DFT results

Task: estimate the r2SCAN result for the (11-20) surface of Ba3CaRuO6 (R-3c) (ending in 2 Ba over 2 O) (remark: The ionisation energy lies outside the usual range, so it may be wrong).
Answer: mean tensile surface stress (τ11 + τ22)/2 0.8 N/m

Q: What does r2SCAN give for the (20-21) surface of La2RhSi3 (P6/mmm) (ending in RhSi3 over 4 La)?
A: The mean tensile surface stress (τ11 + τ22)/2 is 1.0 N/m.

Task: estimate the r2SCAN result for the (11-20) surface of Cd4ZnO5 (R3m) (ending in Cd4ZnO5 over Cd4ZnO5).
Answer: mean tensile surface stress (τ11 + τ22)/2 -0.2 N/m

Q: What does r2SCAN give for the (10-14) surface of TiMoC2 (R-3m) (ending in TiMoC2 over TiMoC2)?
A: The mean tensile surface stress (τ11 + τ22)/2 is 3.2 N/m.

Q: What does r2SCAN give for the (101̄1) surface of SrIr₂P₂ (strontium iridium phosphide) (No. 154) (top layer a half layer of SrIr, then P)?
A: The mean tensile surface stress (τ11 + τ22)/2 is 0.4 N/m.

Task: estimate the r2SCAN result for the (010) surface of Ca₂YIrO₆ (calcium yttrium iridium oxide) (No. 14) (top layer O, then O).
Answer: mean tensile surface stress (τ11 + τ22)/2 -0.4 N/m

Q: What does r2SCAN give for the (103) surface of Hf₂Ag intermetallic (No. 139) (top layer Hf₂Ag, then Hf₂Ag)?
A: The mean tensile surface stress (τ11 + τ22)/2 is 2.0 N/m.

Q: What does r2SCAN give for the (001) surface of BaAg2As2 (I4/mmm) (ending in half a plane of Ba over As)?
A: The mean tensile surface stress (τ11 + τ22)/2 is 0.6 N/m.

Q: What does r2SCAN give for the (100) surface of LiBeAs (lithium beryllium arsenide) (No. 129) (top layer LiBeAs, then LiBeAs)?
A: The mean tensile surface stress (τ11 + τ22)/2 is 0.3 N/m.

Task: estimate the r2SCAN result for the (0001) δ-tungsten mononitride surface (No. 187) (top layer a half layer of N, then W).
Answer: mean tensile surface stress (τ11 + τ22)/2 1.7 N/m

Task: estimate the r2SCAN result for the (131) PSc₆Se₂Te₃ surface (No. 12) (top layer Sc, then Sc₄PTe₃Se₂).
Answer: mean tensile surface stress (τ11 + τ22)/2 1.8 N/m

Q: What does r2SCAN give for the (101̄0) surface of Y₈CuAl₃ intermetallic (No. 186) (top layer a half layer of Y, then Y)?
A: The mean tensile surface stress (τ11 + τ22)/2 is 0.9 N/m.

Task: estimate the r2SCAN result for the (10-10) surface of Fe3Co4Ge2 (P-3m1) (ending in FeCoGe over FeCo2).
Answer: mean tensile surface stress (τ11 + τ22)/2 2.9 N/m

Q: What does r2SCAN give for the (001) Ba₃Ca₂N₆Si₂ surface (No. 15) (top layer Ba, then N)?
A: The mean tensile surface stress (τ11 + τ22)/2 is -0.2 N/m.

Task: estimate the r2SCAN result for the (001) surface of NbVO₅ (niobium vanadium oxide) (No. 129) (top layer O, then Nb and 4 O).
Answer: mean tensile surface stress (τ11 + τ22)/2 1.1 N/m

Q: What does r2SCAN give for the (010) BaMn₃O₁₂P₃ surface (No. 74) (top layer a half layer of O, then a half layer of BaPO₂, a half layer of O and MnO₂)?
A: The mean tensile surface stress (τ11 + τ22)/2 is 1.3 N/m.